Simulation summary

ωB97M-V//ωB97X-D3(BJ) run on the gas-phase ligand exchange MoO2Cl2 + SiF4 → MoO2ClF + SiClF3 finished: Eckart tunneling factor at the highest transition state (100 °C) = 1, Eckart tunneling factor at the highest transition state (200 °C) = 1, Eckart tunneling factor at the highest transition state (300 °C) = 1, Eckart tunneling factor at the highest transition state (400 °C) = 1
ωB97M-V//ωB97X-D3(BJ) run on gas-phase protolysis MoH2Cp2 + CH3CH2OH → MoH(CH3CH2O)Cp2 + H2 finished: Eckart tunneling factor at the highest transition state (100 °C) = 4.9, Eckart tunneling factor at the highest transition state (200 °C) = 2.4, Eckart tunneling factor at the highest transition state (300 °C) = 1.7, Eckart tunneling factor at the highest transition state (400 °C) = 1.5
ωB97M-V//ωB97X-D3(BJ) run on gas-phase reaction GaF2I + HI → GaFI2 + HF finished: Eckart tunneling factor at the highest transition state (100 °C) = 1, Eckart tunneling factor at the highest transition state (200 °C) = 1, Eckart tunneling factor at the highest transition state (300 °C) = 1, Eckart tunneling factor at the highest transition state (400 °C) = 1
ωB97M-V//ωB97X-D3(BJ) run on the gas-phase protolysis Ni(CH2CHCH2)Cp + CH3CH(CH3)OH → Ni(CH3CH(CH3)O)Cp + CH3CHCH2 finished: Eckart tunneling factor at the highest transition state (100 °C, triplet path) = 4.7, Eckart tunneling factor at the highest transition state (200 °C, triplet path) = 2.5, Eckart tunneling factor at the highest transition state (300 °C, triplet path) = 1.8, Eckart tunneling factor at the highest transition state (400 °C, triplet path) = 1.6
ωB97M-V//ωB97X-D3(BJ) run on gas-phase reaction TaF5 + PH3 → Ta(PH2)F4 + HF finished: Eckart tunneling factor at the highest transition state (100 °C) = 1, Eckart tunneling factor at the highest transition state (200 °C) = 1, Eckart tunneling factor at the highest transition state (300 °C) = 1, Eckart tunneling factor at the highest transition state (400 °C) = 1
ωB97M-V//ωB97X-D3(BJ) run on gas-phase protolysis Ru(CH3)Cp(CO)2 + CH3OH → Ru(CH3O)Cp(CO)2 + CH4 finished: Eckart tunneling factor at the highest transition state (100 °C) = 3.7, Eckart tunneling factor at the highest transition state (200 °C) = 2.1, Eckart tunneling factor at the highest transition state (300 °C) = 1.6, Eckart tunneling factor at the highest transition state (400 °C) = 1.4
ωB97M-V//ωB97X-D3(BJ) run on the gas-phase oxidative addition Rh(hfac)(CO)2 + HI → RhH(hfac)I(CO)2, hfac: hexafluoroacetylacetonate finished: Eckart tunneling factor at the highest transition state (100 °C) = 1, Eckart tunneling factor at the highest transition state (200 °C) = 1, Eckart tunneling factor at the highest transition state (300 °C) = 1, Eckart tunneling factor at the highest transition state (400 °C) = 1
ωB97M-V//ωB97X-D3(BJ) run on gas-phase abstraction Nb((CH3)3CN)(N(CH3)2)3 + OH → Nb(CH3C(CH2)(CH3)N)(N(CH3)2)3 + H2O finished: Eckart tunneling factor at the highest transition state (100 °C) = 1, Eckart tunneling factor at the highest transition state (200 °C) = 1, Eckart tunneling factor at the highest transition state (300 °C) = 1, Eckart tunneling factor at the highest transition state (400 °C) = 1
ωB97M-V//ωB97X-D3(BJ) run on gas-phase reaction Ni(CH2CHCH2)2 + HBr → Ni(CH2CHCH2)Br + CH3CHCH2 finished: Eckart tunneling factor at the highest transition state (100 °C) = 1.4, Eckart tunneling factor at the highest transition state (200 °C) = 1.2, Eckart tunneling factor at the highest transition state (300 °C) = 1.2, Eckart tunneling factor at the highest transition state (400 °C) = 1.1
ωB97M-V//ωB97X-D3(BJ) run on gas-phase CH3OH activation by Rh(CH2CHCH2)(CO)2 through oxidative addition to yield RhH(CH2CHCH2)(CH3O)(CO)2 finished: Eckart tunneling factor at the highest transition state (100 °C) = 2.5, Eckart tunneling factor at the highest transition state (200 °C) = 1.7, Eckart tunneling factor at the highest transition state (300 °C) = 1.4, Eckart tunneling factor at the highest transition state (400 °C) = 1.3
ωB97M-V//ωB97X-D3(BJ) run on Rh(Me-amd)(CO)2(g) + CH3SH(g) → Rh(CH3S)(CO)2(g) + HMe-amd(g), HMe-amd: N,N'-dimethylacetamidine, Me-amd: N,N'-dimethylacetamidinate finished: Eckart tunneling factor at the highest transition state (100 °C) = 1, Eckart tunneling factor at the highest transition state (200 °C) = 1, Eckart tunneling factor at the highest transition state (300 °C) = 1, Eckart tunneling factor at the highest transition state (400 °C) = 1
ωB97M-V//ωB97X-D3(BJ) run on gas-phase protolysis Ni(EtCp)2 + CH3OH → Ni(CH3O)(EtCp) + EtCpH, EtCpH: 1-ethylcyclopentadiene finished: Eckart tunneling factor at the highest transition state (100 °C) = 1, Eckart tunneling factor at the highest transition state (200 °C) = 1, Eckart tunneling factor at the highest transition state (300 °C) = 1, Eckart tunneling factor at the highest transition state (400 °C) = 1
ωB97M-V//ωB97X-D3(BJ) run on the gas-phase oxidative addition Ir(hfac)(CO) + CH3OH → IrH(CH3O)(hfac)(CO), hfac: hexafluoroacetylacetonate finished: Eckart tunneling factor at the highest transition state (100 °C) = 1, Eckart tunneling factor at the highest transition state (200 °C) = 1, Eckart tunneling factor at the highest transition state (300 °C) = 1, Eckart tunneling factor at the highest transition state (400 °C) = 1
ωB97M-V//ωB97X-D3(BJ) run on gas-phase insertion Pt(MeCp)(CH3)3 + SiHCl → Pt(SiHClCH3)(MeCp)(CH3)2 finished: Eckart tunneling factor at the highest transition state (100 °C) = 1, Eckart tunneling factor at the highest transition state (200 °C) = 1, Eckart tunneling factor at the highest transition state (300 °C) = 1, Eckart tunneling factor at the highest transition state (400 °C) = 1
ωB97M-V//ωB97X-D3(BJ) run on gas-phase protolysis Ni(EtCp)2 + HCOOH → Ni(EtCp)(HCOO) + EtCpH, EtCpH: 1-ethylcyclopentadiene finished: Eckart tunneling factor at the highest transition state (100 °C) = 4.6, Eckart tunneling factor at the highest transition state (200 °C) = 2.5, Eckart tunneling factor at the highest transition state (300 °C) = 1.9, Eckart tunneling factor at the highest transition state (400 °C) = 1.6
ωB97M-V//ωB97X-D3(BJ) run on gas-phase oxygen transfer Rh(EtCp) + N2O → RhO(EtCp) + N2 finished: Eckart tunneling factor at the highest transition state (100 °C, triplet path) = 1, Eckart tunneling factor at the highest transition state (200 °C, triplet path) = 1, Eckart tunneling factor at the highest transition state (300 °C, triplet path) = 1, Eckart tunneling factor at the highest transition state (400 °C, triplet path) = 1